Computed values

Task: estimate the r2SCAN+rVV10 result for Li2SrNpBr8 [P-1].
Answer: net magnetic moment μ 0.25 μB per atom

Q: What does r2SCAN give for MnCr2Te4 [Fdd2]?
A: The net magnetic moment μ is 1.57 μB per atom.

Q: What does r2SCAN give for trigonal AlMoSbO<sub>6</sub> [P-31c]?
A: The net magnetic moment μ is 0.00 μB per atom.

Task: estimate the r2SCAN result for ScZnIn [Imm2].
Answer: net magnetic moment μ 0.04 μB per atom